Calculated properties

When ZnP3 [Pmmn] is calculated with r2SCAN, the permittivity at 633 nm (ε1) is 7.4 and the permittivity at 633 nm (ε2) is 1.7.